Computed values

## Eu2Zn2Sb2O [P-4m2]
r2SCAN+U results
energy of the trivalent state relative to the divalent state: 0.90 eV per ion
volume reduction of the trivalent state relative to the divalent state: 6.4 %

## K2CuO2 [Ibam]
r²SCAN results
computed energy band gap: 1.0 eV

## Mn24Na5O48 [P4/m], element: Na
r2SCAN+U results
average binding energy of the Na atoms: 3.17 eV per atom
V_avg for 100% Na extraction: 3.17 V
Na-induced volumetric strain with respect to the empty framework: 2.3 %
energy above competing phases after complete Na removal: 8 meV per atom
maximum strain on full Na extraction: 1.8 %

## KNa5Bi2 [R-3m]
the RPA on formation and cohesion (on PBEsol's orbitals) results
cohesive energy in the random-phase approximation: 1.84 eV per atom
formation energy in the random phase approximation: -0.48 eV per atom